Simulation summary

At the r2SCAN meta-GGA level, Mn₂P (#63) shows a formation energy of -0.3 eV per atom.
According to r2SCAN+rVV10, Bi₂GaNaRb₂ (#72) has a formation energy of -0.5 eV per atom.
According to HSE06 hybrid DFT, CaZn2N2 (P-3m1) has a formation energy of -0.4 eV per atom.
At the r2SCAN+rVV10 level, ClO₂F (#14) shows a formation energy of -0.3 eV per atom.
According to r2SCAN meta-GGA, YbSb₂O₄Cl (#30) has a formation energy of -2.1 eV per atom.
According to r2SCAN meta-GGA, HfAsO₄Cl (#15) has a formation energy of -2.3 eV per atom.
At the r2SCAN+U level, Li2MnCrO4 (C2/c) shows a formation energy of -2.3 eV per atom.
According to r2SCAN+rVV10, chalcopyrite-type SnZnSb₂ has a formation energy of -0.1 eV per atom.
According to GGA-PBE, ZnTi₂B₂ (#187) has a formation energy of -0.7 eV per atom.
At the PBE+U level, LiCoS₂O₈ (#12) shows a formation energy of -1.7 eV per atom.
According to r2SCAN meta-GGA, Ga₄Cu₃TlO₁₂ (#12) has a formation energy of -1.3 eV per atom.
At the GGA-PBE level, Co3InN (Pm-3m) shows a formation energy of 0.0 eV per atom.
According to r2SCAN+rVV10, Cd₃Li₈K₈S₁₁ (#119) has a formation energy of -1.3 eV per atom.
At the r2SCAN meta-GGA level, Ti₄Au₂N₃ (#164) shows a formation energy of -1.4 eV per atom.
According to r2SCAN meta-GGA, Ni₂Cu₂NaTe₃ (#187) has a formation energy of -0.2 eV per atom.
According to r2SCAN meta-GGA, B2 AuHo has a formation energy of -0.9 eV per atom.
At the r2SCAN meta-GGA level, PbCa₂O₄ (#55) shows a formation energy of -2.4 eV per atom.
At the r2SCAN meta-GGA level, SnCdCo₄Ti₂ (#166) shows a formation energy of -0.2 eV per atom.
According to r2SCAN meta-GGA, MnLaSrN₄ (#11) has a formation energy of -0.9 eV per atom.
According to r2SCANh, HgHf(BO3)2 (R-3) has a formation energy of -2.5 eV per atom.
According to r2SCAN meta-GGA, Ca3Pt2 (R-3) has a formation energy of -0.9 eV per atom.
According to r2SCAN+U, Re₃MnLiO₁₂ (#1) has a formation energy of -2.0 eV per atom.
According to r2SCAN meta-GGA, BiSrLi (#216) has a formation energy of -0.9 eV per atom.
At the r2SCAN meta-GGA level, Sm(SeO3)F (P21/m) shows a formation energy of -2.5 eV per atom.
According to GGA-PBE, Cu₅LuS₄ (#10) (spin-restricted) has a formation energy of -0.6 eV per atom.
At the r2SCAN meta-GGA level, BaK₂I₄ (#122) shows a formation energy of -1.9 eV per atom.
At the GGA-PBE level, Rb2WO4 (P21/m) shows a formation energy of -2.2 eV per atom.
According to GGA-PBE, hcp FeH has a formation energy of 0.0 eV per atom.
According to r2SCAN meta-GGA, AlMo₂Ti (#225) has a formation energy of 0.0 eV per atom.
At the r2SCAN+rVV10 level, MnRbN₂ (#227) shows a formation energy of -0.4 eV per atom.
At the r2SCAN+rVV10 level, Tc₃Nb₃Cs₂S₆ (#6) shows a formation energy of -1.1 eV per atom.
At the r2SCAN+U level, MnFe2GeO6 (R3) shows a formation energy of -1.8 eV per atom.